Computed values

According to hybrid DFT (HSE06), a cadmium–zinc defect pair (Cd_Ga–Zn_Ga) in GaP (lowest-energy structure taken separately for each charge) (remark: a charge isn't stable at this strain; not checked against measurements) has a charge transition level ε(0/-1) relative to the VBM at +2% biaxial strain in the (001) plane, most favorable defect orientation of -0.004 eV.